At the PBEsol+DMFT level, CsCl-type FeV shows a largest local d moment surviving at long times in the paramagnet of 0.966 Bohr magnetons, a maximum instantaneous local moment of a d shell of 1.948 Bohr magnetons and a quasiparticle mass renormalization of 2.250.
According to PBEsol+DMFT, tetragonal MgFeNi2C [#123] (-1.5% uniaxial strain along [100]) has a largest local d moment surviving at long times in the paramagnet of 0.766 Bohr magnetons, a maximum instantaneous local moment of a d shell of 1.828 Bohr magnetons and a quasiparticle mass renormalization of 1.919.
At the PBEsol+DMFT level, tetragonal NbVBr$_{6}$ [I4/mmm] shows a largest local d moment surviving at long times in the paramagnet of 2.890 Bohr magnetons and a maximum instantaneous local moment of a d shell of 3.020 Bohr magnetons.
According to PBEsol+DMFT, tetragonal BaFeCoP$_{2}$ [I$\bar{4}$m2] has a largest local d moment surviving at long times in the paramagnet of 0.165 Bohr magnetons, a maximum instantaneous local moment of a d shell of 1.705 Bohr magnetons and a quasiparticle mass renormalization of 1.235.
At the PBEsol+DMFT level, IrNi [P4/mmm] shows a largest local d moment surviving at long times in the paramagnet of 0.109 Bohr magnetons, a maximum instantaneous local moment of a d shell of 1.072 Bohr magnetons and a quasiparticle mass renormalization of 1.193.
According to PBEsol+DMFT, L12 Mn3Ge [Pm-3m] (+2% biaxial strain in the (001) plane, other dimensions held) has a largest local d moment surviving at long times in the paramagnet of 3.099 Bohr magnetons and a maximum instantaneous local moment of a d shell of 3.377 Bohr magnetons.
At the PBEsol+DMFT level, hexagonal RhAl$_{3}$ [P6$_{3}$/mmc] shows a largest local d moment surviving at long times in the paramagnet of 0.014 Bohr magnetons, a maximum instantaneous local moment of a d shell of 1.108 Bohr magnetons and a quasiparticle mass renormalization of 1.016.
According to PBEsol+DMFT, rhombohedral BaRh$_{2}$Ga [R$\bar{3}$m] has a largest local d moment surviving at long times in the paramagnet of 0.089 Bohr magnetons, a maximum instantaneous local moment of a d shell of 1.149 Bohr magnetons and a quasiparticle mass renormalization of 1.165.
According to PBEsol+DMFT, trigonal Mn$_{2}$Ga$_{2}$Ge [P$\bar{3}$m1] has a largest local d moment surviving at long times in the paramagnet of 2.072 Bohr magnetons and a maximum instantaneous local moment of a d shell of 2.705 Bohr magnetons.
According to PBEsol+DMFT, orthorhombic Nb$_{2}$VAlN$_{2}$ [Imm2] has a largest local d moment surviving at long times in the paramagnet of 0.458 Bohr magnetons, a maximum instantaneous local moment of a d shell of 1.898 Bohr magnetons and a quasiparticle mass renormalization of 1.307.
At the PBEsol+DMFT level, tetragonal NbZrN [P4/nmm] shows a largest local d moment surviving at long times in the paramagnet of 0.057 Bohr magnetons and a maximum instantaneous local moment of a d shell of 1.629 Bohr magnetons.
At the PBEsol+DMFT level, tetragonal ZrRu$_{2}$N$_{3}$ [P4/mmm] shows a largest local d moment surviving at long times in the paramagnet of 0.680 Bohr magnetons, a maximum instantaneous local moment of a d shell of 1.692 Bohr magnetons and a quasiparticle mass renormalization of 1.444.
At the PBEsol+DMFT level, orthorhombic NbZr$_{2}$CN$_{2}$ [Imm2] (lattice parameters set to HfZr$_{2}$CN$_{2}$ values) shows a largest local d moment surviving at long times in the paramagnet of 0.115 Bohr magnetons, a maximum instantaneous local moment of a d shell of 1.639 Bohr magnetons and a quasiparticle mass renormalization of 1.062.
At the PBEsol+DMFT level, tetragonal ErCoSi [P4/nmm] shows a largest local d moment surviving at long times in the paramagnet of 0.219 Bohr magnetons, a maximum instantaneous local moment of a d shell of 1.388 Bohr magnetons and a quasiparticle mass renormalization of 1.190.
At the PBEsol+DMFT level, tetragonal TiCr$_{3}$Al$_{2}$ [P4/mmm] shows a largest local d moment surviving at long times in the paramagnet of 2.844 Bohr magnetons and a maximum instantaneous local moment of a d shell of 3.240 Bohr magnetons.
At the PBEsol+DMFT level, Nb2ZnC [P63/mmc] shows a largest local d moment surviving at long times in the paramagnet of 0.000 Bohr magnetons, a maximum instantaneous local moment of a d shell of 1.707 Bohr magnetons and a quasiparticle mass renormalization of 1.090.
According to PBEsol+DMFT, Ta2MoPt [Fm-3m] has a largest local d moment surviving at long times in the paramagnet of 0.017 Bohr magnetons, a maximum instantaneous local moment of a d shell of 1.646 Bohr magnetons and a quasiparticle mass renormalization of 1.011.
At the PBEsol+DMFT level, tetragonal LaNi$_{2}$P$_{2}$ [I4/mmm] (at p = 2.5 GPa) shows a largest local d moment surviving at long times in the paramagnet of 0.034 Bohr magnetons, a maximum instantaneous local moment of a d shell of 0.980 Bohr magnetons and a quasiparticle mass renormalization of 1.173.
At the PBEsol+DMFT level, tetragonal Mg$_{2}$NiAg [P4/mmm] shows a largest local d moment surviving at long times in the paramagnet of 0.080 Bohr magnetons, a maximum instantaneous local moment of a d shell of 0.856 Bohr magnetons and a quasiparticle mass renormalization of 1.173.
According to PBEsol+DMFT, orthorhombic W$_{2}$Mo$_{2}$Ir$_{3}$Pt [Cmm2] has a largest local d moment surviving at long times in the paramagnet of 0.047 Bohr magnetons, a maximum instantaneous local moment of a d shell of 1.751 Bohr magnetons and a quasiparticle mass renormalization of 1.041.
At the PBEsol+DMFT level, ScPd4AlGa2 [P4/mmm] shows a largest local d moment surviving at long times in the paramagnet of 0.012 Bohr magnetons, a maximum instantaneous local moment of a d shell of 0.727 Bohr magnetons and a quasiparticle mass renormalization of 1.013.
According to PBEsol+DMFT, NiMnCo$_{2}$B$_{2}$ [Fmm2] has a largest local d moment surviving at long times in the paramagnet of 2.608 Bohr magnetons and a maximum instantaneous local moment of a d shell of 3.017 Bohr magnetons.
At the PBEsol+DMFT level, hexagonal PdInBi [P6$_{3}$mc] shows a largest local d moment surviving at long times in the paramagnet of 0.000 Bohr magnetons, a maximum instantaneous local moment of a d shell of 0.672 Bohr magnetons and a quasiparticle mass renormalization of 1.007.
At the PBEsol+DMFT level, orthorhombic NbPt [Pmma] shows a largest local d moment surviving at long times in the paramagnet of 0.187 Bohr magnetons, a maximum instantaneous local moment of a d shell of 1.744 Bohr magnetons and a quasiparticle mass renormalization of 1.125.